Simulation summary

Formula; Symmetry; Functional; Remark; E_mix (ref. LiIrBi2O6 and LiIrAs2O6, both R3) [meV per atom]
LiIrBiAsO6; R3; r2SCAN+rVV10; doubtful: the cell and its end members may not have kept one structure; -64.94